Calculated properties

According to HSE06+D3(BJ), CaPS₃ (No. 148) has a calculated smallest direct gap of 3.917 eV.
According to r2SCAN+D3(BJ), C10H4N2S2 (P-1) (-1% biaxial strain in the (010) plane) has a calculated smallest direct gap of 2.232 eV.
At the r2SCAN+D3(BJ)-ATM level, C₃H₇NO₂ (No. 2) shows a calculated smallest direct gap of 6.408 eV.
According to GGA-PBEsol, a sheet of SnGeO4 has a calculated smallest direct gap of 3.159 eV.